Calculated properties

Si3N4, recoil event initiated on the silicon sublattice, structure: β-Si3N4, coordination: 4 N, cell: 182 atoms, temperature: 0 K, knock-on direction: [0.23 0.03 -0.26 1], angle from direction to a bonded neighbor: 60°, impact parameter: 1.2 Å to N 3.4 Å ahead, recoil energy: 35.7 eV, one trajectory; RPBE on r2SCAN geometries (remark: not checked against measurements); highest potential energy of any trajectory frame, referenced to the ideal crystal: 27.21 eV
Si (Fd-3m), recoil event initiated on the silicon sublattice, single 24.8 eV recoil along [0.29 0 -1] in a 144-atom cell at 0 K, 4-fold Si coordination, launched 44° from the vector to a bonded neighbour, initial line of flight passing 1.4 Å from the Si atom 4.3 Å ahead; HSE06 on r2SCAN geometries (remark: not checked against measurements); highest potential energy of any trajectory frame, referenced to the ideal crystal: 20.46 eV